alpha-cristobalite SiO2 (101) surface carrying 4.9 × 10¹⁴ single silanols/cm², band of the O-H stretch of weakly hydrogen-bonded OH bonded to Si (the lower in wavenumber of 2 such; one mode per cell) at the reacting site before the step O-H* + Ru(EtCp)(dmpd) → O-Ru(EtCp)* + Hdmpd (dmpd = 2,4-dimethylpentadienyl), in-plane cell area of 1.6 nm² by rev-vdW-DF2 (remark: not checked against measurements) => IR band intensity per simulation cell (electric field along the surface normal) 17 km/mol
otherwise H-covered Si(110), band of the Si-H stretch of SiH bonded to three Si (one mode per cell) beside the reacting site before the step Si2H6(g) → SiH3* + SiH3* (at two bonded surface atoms (bare Si and bare Ge)), 1.3 nm² cell by PBEsol (remark: not checked against measurements) => IR band intensity per simulation cell (electric field along the surface normal) 8.3 km/mol
amorphous InGaZnO4 with 6.9 OH per nm², band of the Al-Cl stretch of Cl bonded to Al (one mode per cell) at the reacting site after the step O-AlCl2* + H2O → O-AlCl(OH)* + HCl (earlier: AlCl3 monomer binds at O-H and loses Cl as HCl), 1.2 nm² cell by PBEsol (remark: not checked against measurements; one small patch, and a learned potential made the glass; the product may have lower forms; rough, from few k-points) => infrared intensity per cell, sum of the two in-plane polarizations 59 km/mol
hydroxylated monoclinic HfO2(-111), with 2.3 terminal OH and 2.3 bridging OH per nm², band of the bend of OH bonded to Hf (one mode per cell) at the reacting site before the step O-H* + GaEt3 → O-GaEt2* + C2H6, 1.3 nm² cell by rev-vdW-DF2 (remark: not checked against measurements) => IR band intensity per simulation cell (electric field along the surface normal) 23 km/mol
(0001) face of beta-Si3N4 carrying 6.0 NH2 sites and 6.0 NH sites per nm², band of the antisymmetric N-H stretch of weakly hydrogen-bonded NH2 bonded to Si (one mode per cell) at the reacting site after the step N-H* + Hf(NMe2)4 → N-Hf(NMe2)3* + HNMe2, in-plane cell area of 1.5 nm² by rev-vdW-DF2 (remark: not checked against measurements; the product may have lower forms) => IR band intensity per simulation cell (electric field along the surface normal) 0.6 km/mol
hydroxylated α-Al2O3(0001) with a bridging OH density of 15.3 nm⁻², band of the Al-O stretch of OH bonded to two Al (3 modes per cell) at the reacting site after the step O-H* + HfI4 → O-HfI3* + HI, in-plane cell area of 1.4 nm² by PBEsol (remark: not checked against measurements; the product may have lower forms; less sure, as it couples to atoms that were held) => IR band intensity per simulation cell (electric field along the surface normal) 21 km/mol
bare Ir(111), band of the skeletal bend at CH bonded to two C and Ir (mixed with the skeletal bend at Ir bonded to two C and 9 Ir; bend of CH bonded to two C and Ir; the highest in wavenumber of 3 such; 2 modes per cell) at the reacting site before the step C5H5* + H* → CpH (earlier: CpH dissociates at a bond to H), 1.0 nm² cell by PBEsol (remark: not checked against measurements) => IR band intensity per simulation cell (electric field along the surface normal) 0.6 km/mol
zinc-blende ZnS(110), with one H2S for each top Zn, a third of them split into SH and H, band of the wag of SH2 bonded to Zn (mixed with the rock of SH2 bonded to Zn; the higher in wavenumber of 2 such; one mode per cell) at the reacting site before the step S-H* + SiMe3(NMe2) → S-SiMe3* + HNMe2, 1.2 nm² cell by PBEsol (remark: not checked against measurements; rough, from few k-points) => infrared intensity per cell, sum of the two in-plane polarizations 16 km/mol
adsorbate-free Ge(001)-(2x1), band of the antisymmetric C-H stretch of CH3 bonded to Si (2 modes per cell) at the reacting site after the step SiH3CH3(g) → SiH2CH3* + H* (at the two atoms of one dimer (bare Ge and bare Ge)), in-plane cell area of 2.6 nm² by rev-vdW-DF2 (remark: not checked against measurements; the product may have lower forms) => IR band intensity per simulation cell (electric field along the surface normal) 3.5 km/mol
clean Mo(110), band of the wag of CH2 bonded to C and Ru (the higher in wavenumber of 2 such; one mode per cell) at the reacting site after the step Ru(dmbd)(CO)3 → Ru(dmbd)(CO)2* + CO* (dmbd = 2,3-dimethylbutadiene), in-plane cell area of 1.1 nm² by PBEsol (remark: not checked against measurements; the product may have lower forms) => IR band intensity per simulation cell (electric field along the surface normal) 0.2 km/mol
H-passivated 4H-SiC(0001) with one H per top-layer Si atom, band of the antisymmetric Hf-N stretch of N bonded to two C and Hf (mixed with the rock of CH3 bonded to N; symmetric N-C stretch of CH3 bonded to N; 2 modes per cell) at the reacting site after the step Si-H* + Hf(NMe2)4 → Si-Hf(NMe2)3* + HNMe2, in-plane cell area of 1.0 nm² by rev-vdW-DF2 (remark: not checked against measurements; the product may have lower forms) => IR band intensity per simulation cell (electric field along the surface normal) 0.0 km/mol
clean W(110), band of the W-F stretch of F bonded to Mo and W (mixed with the antisymmetric Mo-F stretch of F bonded to Mo and W; 3 modes per cell) at the reacting site after the step MoF6 → MoF5* + F*, in-plane cell area of 1.1 nm² by rev-vdW-DF2 (remark: not checked against measurements; the product may have lower forms) => IR band intensity per simulation cell (electric field along the surface normal) 1.6 km/mol